Calculations on BaSrScTaO6 (space group F-43m) with PBE yield a ΔEf of -3.16 eV/atom.

With r²SCAN, we obtain for Na6SO5 (space group P3, #143) a ΔEf of -1.16 eV/atom.

With LDA, we obtain for YInGa2Al4O12 (space group R3) (remark: doubtful: it includes the strain energy of another functional's geometry) a ΔEf of -2.84 eV/atom.

With vdW-DF, we obtain for MnCo3 (space group Pmmm) (remark: doubtful: it includes the strain energy of another functional's geometry) a ΔEf of 0.11 eV/atom.